DFT results

Compound	Functional	Unit-cell parameter a [Å]	Density ρ [g/cm³]	Average distance from each atom to its closest neighbor [Å]	Shortest interatomic distance d_min [Å]	observed
bcc indium	DFT (PBE)	3.795	6.977	3.286	3.286	In (distorted ccp, I4/mmm): density 7.31 g/cm³